According to HSE06 on r2SCAN geometries, a Ga atom (bonded to 4 O; 2.79 Å from the defect) at interstitial H (charge -1; as a hydroxyl; nearest metals Ga at 2.4 Å, Ga at 2.5 Å, Zn at 2.5 Å, Ga at 2.8 Å and In at 2.8 Å) in non-crystalline InGaZnO4 formed by cooling at 3 kelvin per picosecond (remark: such values missed their lab check; a learned potential made the glass; the structure isn't a minimum in HSE06; metals trap two of the electrons, and in HSE06 such forms are almost never as stable as charge +1; includes a lasting rearrangement of the glass) has a quadrupole interaction constant C_Q of the ⁷¹Ga nucleus of -19.6 MHz.